DFT results

AlReSi in I4mm by DFT (r2SCAN) => volume 13 Å³/atom
silver selenide (Ag₂Se) in P4₂/m by r²SCAN with spin-orbit coupling => spin splitting at the valence edge in r2SCAN 0.000 meV, Rashba coefficient of the valence edge in r2SCAN 0.00 eV Å, spin splitting at the conduction edge in r2SCAN 0.000 meV, Rashba coefficient of the conduction edge in r2SCAN 0.00 eV Å, valley splitting of the valence edge in r2SCAN 0.000 meV
LiPd₅Zn₄ in P4/mmm by DFT (r2SCAN) => density 9.68 g/cm³, energy above competing phases 23 meV/atom, cohesive energy 3.37 eV/atom, states at Fermi level 0.22 per eV per atom
α-bismuth(III) oxide by DFT (PBE) => formation energy -1.1 eV/atom; vs lab value: formation enthalpy = -574 kJ/mol (monoclinic, 298 K)
KNaH2 in P4/mmm by DFT (r2SCAN) => density 1.41 g/cm³, energy above competing phases 80 meV/atom, cohesive energy 1.86 eV/atom
Tl2SnS3 in C2/m by DFT (r2SCAN) => density 6.11 g/cm³, energy above competing phases 11 meV/atom, cohesive energy 3.20 eV/atom; vs lab value: density = 6.3 g/cm³ (monoclinic, calculated from lattice parameters, X-ray density)
CuK₄O₄ in P1̄ by DFT (r2SCAN) => density 2.96 g/cm³, energy above competing phases 26 meV/atom, cohesive energy 3.24 eV/atom
B₁₁C₃Li₂ in Pm by DFT (r2SCAN) => density 2.43 g/cm³, energy above competing phases 170 meV/atom, cohesive energy 5.97 eV/atom, states at Fermi level 0.16 per eV per atom
TlOBr in R-3m by vdW-DF3-opt2 => formation energy -0.6 eV/atom
RaCa(CO3)F2 in P63/mmc by DFT (PBEsol) => calculated least direct gap 4.87 eV
F₄₄La₆MgZr₆ in F4̄3m by a learned potential, on a structure that the potential relaxed and DFT didn't => volume by a learned potential, on a structure that it relaxed and DFT didn't 19.51 Å³ per atom, formation energy by a learned potential, on a structure that it relaxed and DFT didn't -4.111 eV per atom, energy above rivals by a learned potential, on a structure that it relaxed and DFT didn't 83 meV per atom
CsF₆IrMg in Imma by hybrid DFT (HSE06) => calculated band gap 3.8 eV